First-principles data

Calculations on an As2 Ca1 La1 Pd2(11-20) slab in #164 (4.3 Å thick film) with PBEsol yield an E_surf of 1.2 J/m².
Calculations on F1 Mg2 N1 in #227 with mBJ yield a calculated energy band gap of 3.1 eV.